DFT results

| Formula | Symmetry | Functional | Remark | Highest spin magnetic moment among all atomic sites [μB] |
|---|---|---|---|---|
| HfZr3VN5 | No. 107 | HSE12s | not the ground state | 2.211 |